First-principles data

A beryllium-on-nickel substitution (Be_{Ni}) in B20 NiSi (on 1 of 16 sublattice sites) was studied in r2SCAN+rVV10, where its ΔE_sub equals 2.34 eV.
Within PBEsol, the NiPdSnZr (1 1 0) surface (F-43m) (slab thickness = 9.1 Å) is found to have a work function Φ of 4.08 eV.